Compound, Case, Functional, Remark, Result
clean a-Al2O3 slab, "Ru atom (bonded to 10 C, and to Al of the surface) of intact adsorbed RuCp2, adsorbed at an areal density of 0.90/nm²", r²SCAN ΔSCF on r²SCAN+rVV10 geometries, "not checked against measurements; one small patch, and a learned potential made the glass; a bond of the surface opens; less sure for a transition metal in a compound", core-level Ru 3d5/2 binding-energy shift (relative to Ru bonded to 10 C in gaseous RuCp2) 2.23 eV; initial-state part of the Ru 3d5/2 shift (relative to Ru bonded to 10 C in gaseous RuCp2) 3.13 eV; final-state (screening) part of the Ru 3d5/2 shift (relative to Ru bonded to 10 C in gaseous RuCp2) -0.90 eV
amorphous HfO2 with 6.7 F atoms/nm², "Ru atom (bonded to 10 C) of intact adsorbed Ru(EtCp)2, adsorbed at an areal density of 0.84/nm²", r²SCAN ΔSCF on r²SCAN+rVV10 geometries, "not checked against measurements; one small patch, and a learned potential made the glass; the surface is metastable, as it has a lower form; less sure for a transition metal in a compound", core-level Ru 3d5/2 binding-energy shift (relative to Ru bonded to 10 C in gaseous Ru(EtCp)2) 0.21 eV; initial-state part of the Ru 3d5/2 shift (relative to Ru bonded to 10 C in gaseous Ru(EtCp)2) 1.16 eV; final-state (screening) part of the Ru 3d5/2 shift (relative to Ru bonded to 10 C in gaseous Ru(EtCp)2) -0.95 eV
bare Co(0001), "Ru atom (bonded to 8 C, and to 3 Co of the surface) of intact adsorbed (benzene)(1,3-cyclohexadiene)ruthenium, coverage 1.19 per nm²", RPBE ΔSCF on r²SCAN+rVV10 geometries, "not checked against measurements; partly dissociated, with a bond stretched by over 18%; less sure for a transition metal in a compound", "core-level Ru 3d5/2 binding-energy shift (relative to Ru bonded to 10 C in gaseous Ru(C6H6)(chd), after adding the adsorbate-free surface's work function) -0.60 eV"
pristine Ru(0001), "Ru atom (in C14H18Ru; bonded to H and 6 C, and to 3 Ru of the surface) of reacted Ru(EtCp)2 (rearranged), adsorbed at an areal density of 0.99/nm²", r²SCAN ΔSCF on r²SCAN+rVV10 geometries, not checked against measurements; other products may be lower; less sure for a transition metal in a compound, "core-level Ru 3d5/2 binding-energy shift (relative to Ru bonded to 10 C in gaseous Ru(EtCp)2, after adding the adsorbate-free surface's work function) -0.40 eV; initial-state part of the Ru 3d5/2 shift (relative to Ru bonded to 10 C in gaseous Ru(EtCp)2, after adding the adsorbate-free surface's work function) 2.33 eV; final-state (screening) part of the Ru 3d5/2 shift (relative to Ru bonded to 10 C in gaseous Ru(EtCp)2, after adding the adsorbate-free surface's work function) -2.73 eV"